Simulation summary

r2SCAN meta-GGA gives an O atom (bonded to 2 In and 1 Zn; 2.97 Å from the defect) at an O vacancy holding two H (charge +2; as one H on metal and a hydroxyl; the missing O was bonded to 2 In, 1 Ga and 1 Zn; nearest metals In at 2.0 Å, Zn at 2.1 Å, Ga at 2.3 Å, In at 2.8 Å and Zn at 3.2 Å) in a-InGaZnO$_{4}$ (remark: such values missed their lab check; a learned potential made the glass) a ¹⁷O QCC (C_Q) of 5.53 MHz and a η (EFG) of 0.51.